Computed values

HfOsCoGa (space group F-43m); PBEsol+DMFT; largest screened d-shell local moment in the paramagnetic phase: 0.120 μ_B; largest instantaneous d-shell magnetic moment: 1.425 μ_B; m*/m_band: 1.366
BiCdCl6K (space group P312, no. 149); PET-OMAD-S (machine-learned potential); lowest zone-center optical phonon frequency (negative if imaginary): 33.25 cm^-1